| Crystal | System | Method | Remark | Ba(film)–Pd(electrode) contacts per unit interface area [per nm²] | Smallest interatomic separation between film-side Ba and electrode-side Pd [Å] | Average length of interfacial contacts between Ba atoms of the film and Pd atoms of the electrode [Å] |
|---|---|---|---|---|---|---|
| a shorted capacitor of tetragonal (P4mm) BaTiO3 (001) between Pd(001) electrodes | 17 cation planes thick, ending in BaO, fcc Pd strained to fit the film, abrupt single-domain model, at the interface that the polarization points toward | r2SCAN+rVV10 | not checked against measurements | 31.8 | 2.97 | 3.78 |